Simulation summary

r2SCAN+rVV10 predicts that TlCoS2 (No. 166) has an energy of formation of -0.38 eV/atom. r2SCAN+rVV10 predicts that InOBr (indium oxybromide) (No. 59) has a density of 5.49 g/cm³, an energy above competing phases of -2 meV/atom and a cohesive energy of 3.84 eV/atom. DFT (PBE) predicts that a (20-21) slab of AcSi2 (No. 191) has a surface energy of 0.75 J/m2. r2SCAN+rVV10 predicts that KGeBr3 (potassium germanium bromide) (No. 161) has a volume of 33.8 Å³/atom. DFT (PBE) gives BaLa2In3 (No. 123) an energy of formation of -0.47 eV/atom. VASP (PBE, half hole) gives the H3C–Si(NH)–O–Si(O)–H surface dimer (ε = +1.5%) a N 1s shift of -1.78 eV and a Si 2p shift of the right atom of 1.58 eV. r2SCAN meta-GGA gives Ge in −4% strained Si(001) in the presence of Br (Δμ = −0.3 eV) a surface energy of 0.676 J/m², a mean surface stress of -0.00806 N/m, a distance to a phase boundary of 0.64 eV and a segregation energy of -0.0258 eV. r2SCAN+rVV10 gives KTl2InCl4 (No. 139) a net moment of 0.00 μB/atom.